{"compound": "Mg2Sn3O8", "space_group": "C2/m", "method": "MACE-MPA-0+D3(BJ) (machine-learned potential)", "ΔE_f [eV/atom]": -2.2}
{"compound": "BaInAs", "space_group": "Pnma", "method": "r2SCAN", "ΔE_f [eV/atom]": -1.0}
{"compound": "Zr2TiVN4", "space_group": "R3m", "method": "HSE06", "remark": "doubtful: it includes the strain energy of another functional's geometry", "ΔE_f [eV/atom]": -1.6}
{"compound": "Cd6Te5Se", "space_group": "Cm", "method": "PBEsol", "ΔE_f [eV/atom]": -0.4}
{"compound": "BaAuNiSn2", "space_group": "P4/nmm", "method": "LDA", "remark": "doubtful: it includes the strain energy of another functional's geometry", "ΔE_f [eV/atom]": -0.5}
{"compound": "Zr3Au", "space_group": "P4/mmm", "method": "r²SCAN+SOC", "ΔE_f [eV/atom]": -0.3}
{"compound": "NiCuS4", "space_group": "C2/c", "system": "sheet, 1 layer", "method": "LDA", "remark": "doubtful: it includes the strain energy of another functional's geometry", "ΔE_f [eV/atom]": -0.2}
{"compound": "V2Ru4GaSi", "space_group": "P4_2/mmc", "method": "optB88-vdW", "remark": "doubtful: it includes the strain energy of another functional's geometry", "ΔE_f [eV/atom]": -0.4}
{"compound": "Ca2Bi3", "space_group": "C2/m", "method": "PET-OMat-S (machine-learned potential)", "ΔE_f [eV/atom]": -0.6}
{"compound": "Ba3Al2SnO9", "space_group": "P-3m1", "method": "r2SCAN", "ΔE_f [eV/atom]": -2.7}
{"compound": "Co2Ge (dicobalt germanide)", "space_group": "Pnma", "method": "PBEsol", "ΔE_f [eV/atom]": -0.2}
{"compound": "IrCo5", "space_group": "Cm", "method": "HSE06", "remark": "doubtful: it includes the strain energy of another functional's geometry", "ΔE_f [eV/atom]": 0.0}